DFT results

crystal; space group; method; formation energy [eV/atom]
AgCuHgSnTe4; I-4, tetragonal; SevenNet-0 (machine-learned potential); -0.19